Formula  Case  Theory  Remark  Result
a free-standing (110) film of 8 cation layers cut from monoclinic (P21/c) Hf0.5Zr0.5O2  Hf and Zr in alternate planes, with 1 H2O taken up on each face per 38 Å² cell  r²SCAN+rVV10  not checked against measurements; sensitive to the arrangement of H  mean cation Bader charge QB in cation layer 1 from the higher-vacuum-level side 2.62 e; mean cation Bader charge QB in cation layer 2 from the higher-vacuum-level side 2.66 e; mean cation Bader charge QB in cation layer 3 from the higher-vacuum-level side 2.66 e; mean cation Bader charge QB in cation layer 4 from the higher-vacuum-level side 2.66 e; mean cation Bader charge QB in cation layer 5 from the higher-vacuum-level side 2.66 e; mean cation Bader charge QB in cation layer 6 from the higher-vacuum-level side 2.66 e
vacuum-separated ZrO₂ (112) slab containing 6 cation planes and constructed from the tetragonal structure (space group P42/nmc)  clean slab with symmetry constraints, indexed to a 3.6 × 3.6 × 5.2 Å bulk cell  r²SCAN+rVV10  not checked against measurements; keeps its phase only while its symmetry is held  average Bader charge per cation in cation layer 1 from each surface, both sides averaged 2.60 e; average Bader charge per cation in cation layer 2 from each surface, both sides averaged 2.68 e; average Bader charge per cation in cation layer 3 from each surface, both sides averaged 2.69 e
a free-standing (101) film of 8 cation layers cut from tetragonal (P42/nmc) HfO2  indexed on a 3.6 × 3.6 × 5.2 Å cell, in-plane lattice relaxed, with areas as cut, bare  r²SCAN+rVV10  not checked against measurements; the film left that phase as it relaxed, and what it became depends on the search  average Bader charge per cation in cation layer 1 from each surface, both sides averaged 2.64 e; average Bader charge per cation in cation layer 2 from each surface, both sides averaged 2.64 e; average Bader charge per cation in cation layer 3 from each surface, both sides averaged 2.64 e; average Bader charge per cation in cation layer 4 from each surface, both sides averaged 2.64 e